First-principles data

non-polar Pbcn phase of HfO2 with 6.25% of the cations replaced by Ti, in-plane lattice fixed to the polar phase's (001) plane at +2% biaxial strain, most stable orientation of this phase, one Hf30Ti2O64 special quasirandom structure | DFT-PBEsol (remark: not checked against measurements) | calculated bandgap (counting any defect levels): 3.1 eV
a bilayer of SnSSe (S-Sn-Se from the bottom) on SnSe2 in AbC BaC stacking, sites lettered from the bottom, anions in capitals, strained to a common lattice | DFT (LDA) (remark: not checked against measurements) | calculated bandgap: 0.5 eV
ZB Zn0.67Mg0.33O containing hafnium dopants on 4.17% of cation sites and compensating cation vacancies at a site fraction of 4.17%, cell and ions relaxed to zero stress, single Zn28Mg16Hf2O48 SQS cell | DFT-r2SCAN (remark: the same calculation in HSE06 missed its lab check) | calculated bandgap (counting any defect levels): 1.7 eV